DFT results

crystal	symmetry	functional	remark	result	experimental value
LiAlSnS4	I-4	DFT-PBEsol	doubtful	direction-averaged hole mass mh (harmonic mean) 1.599 m0	-
MgTiF6	C2/m	HSE06+BSE	-	ground-state direct-exciton binding energy 3.519 eV; energy of the lowest optically active exciton 4.616 eV; refractive index at 589 nm including excitonic effects 1.590	-
Cd2Zn2SSe3	P3m1	DFT-HSE06	-	calculated Eg 1.89 eV	-
Ti5Mo3	Im-3m	DFT-r2SCAN	-	D(E) averaged from about 0.2 eV below to about 0.2 eV above EF 1.538 states/eV per atom	-
Ti4RuCu	P4/mmm	PET-OMat-S (machine-learned potential)	-	cell volume per atom 15.4 Å³/atom	-
Sr2Ca	R-3m	PET-MAD-S 1.6 (machine-learned potential)	-	cell volume per atom 52.2 Å³/atom	-
zinc-blende SiC	-	CAM-B3LYP	-	calculated minimum direct energy gap 9.147 eV	smallest direct gap 6.0 eV (3C, 298 K)
MgB2SiO6	R-3	RPA@r²SCAN	-	formation energy -2.84 eV atom⁻¹	-
CsBi2F7	Cmmm	WC	-	direction-averaged hole mass mh (harmonic mean) 0.752 m0	-
CsKScBiSe4	P2/m	WC	-	electron band mass 0.38 m0	-
VTa2NbC4	Cmmm	PET-MAD-S 1.6 (machine-learned potential)	without LO-TO splitting	highest Γ-point phonon frequency 687 cm-1	-
LaYP2	P4/mmm	DFT-PBEsol	-	calculated Eg 0.00 eV	-